First-principles data

formula & space group & system & functional & remark & result \\
\hline
PtTeSe4 & P-1 & sheet, 2 layers & rVV10 & - & E$_{vac}$ − E$_{CBM}$ 4.84 eV \\
URuGa$_{5}$ & No. 123 & Au$_{\mathrm{Ru}}$ center, dopant: Au, 25% & TM & not the ground state & density of states N(E) averaged over approximately E$_{F}$ ± 0.4 eV 0.754 states/eV per atom; spin polarization near the Fermi level 21.25 %; maximum local spin moment 1.699 μB \\
Cd2HgSe2Te & Imm2 & (100) surface, 11.0 Å film & Stillinger-Weber (force field) & - & surface energy 0.62 J m⁻² \\
Zn$_{2}$SiO$_{4}$ & No. 122 & H$_{\mathrm{O}}$ center, 1 out of 16 & PBEsol & - & energy of substitution 5.59 eV \\
Ru$_{2}$Si & - & (010)-oriented film, thickness of about 8 Å, with substitution of the outermost Ru by Co & r²SCAN & doubtful & E$_{vac}$ − E$_{F}$ 4.53 eV \\
Zr$_{6}$Sc$_{2}$Si & No. 71 & - & r²SCAN & - & average distance from Zr to its 12 nearest neighbors 3.148 Å \\
Sc5HfZn6 & - & (010) film, about 14 Å thick ({110} on the underlying cubic axes) & SOGGA & - & theoretical electronic band gap 0.00 eV \\
Ru$_{3}$CuAl$_{8}$ (010) surface & No. 71 & 8.3 Å thick layer & r²SCAN & - & surface energy 1.71 J m⁻² \\
Zn5SSe2Te2 & I-4m2 & Sb substituting for Zn (next to 4 Te), 1 in 15 & PBEsol & - & cell spin magnetic moment 0.907 μB; maximum local spin moment 0.243 μB \\
Sc$_{2}$Te$_{3}$ & No. 2 & Bi$_{\mathrm{Te}}$ center (4-fold site), 1 out of 18 & HSE06 & - & energy of substitution 2.44 eV \\
WNi$_{8}$ & No. 139 & - & PET-OMat-S (machine-learned potential) & - & stiffness matrix element C44 131.3 GPa; Poisson's ratio (Voigt–Reuss–Hill average) 0.311; longitudinal wave speed c$_{L}$ in a polycrystal 5.613 km s⁻¹; speed of sound (shear waves, polycrystal) 2.942 km s⁻¹; Debye temperature from elastic wave velocities 437.3 K \\
HgZnSSe & R3m & (11-20) surface, 4.0 Å film & HSE06 & - & theoretical smallest direct gap 2.750 eV \\
RhAuSn2 & P-3m1 & Fe substituting for Rh, 1 in 9 & r²SCAN+rVV10 & - & density of states N(E) averaged over approximately E$_{F}$ ± 0.4 eV 0.431 states/eV per atom; spin polarization near the Fermi level -1.22 %; maximum local spin moment 2.572 μB \\
YGe$_{2}$NbO$_{8}$ & No. 119 & Al$_{\mathrm{Ge}}$ center (site 1 of 2), 1 out of 8 & r²SCAN & - & energy of substitution -1.48 eV \\
B2 RuAl & - & Cu$_{\mathrm{Al}}$ center, 1 out of 16 & r²SCAN & - & density of states N(E) averaged over approximately E$_{F}$ ± 0.4 eV 0.777 states/eV per atom \\
InGa$_{2}$AlAs$_{4}$ & No. 6 & neutral In$_{\mathrm{Ga}}$ center (site 1 of 2), 32-site supercell & r²SCAN & - & mean outward relaxation of the nearest neighbours around the defect 0.133 Å; largest displacement magnitude among host-lattice atoms 0.143 Å \\